At the PBEsol level, gold diffusion in the Ir lattice (remark: the same calculation in r2SCAN missed its lab check) shows a migration barrier of the pair of substitutional Au and a vacancy on Ir sites of 2.77 eV.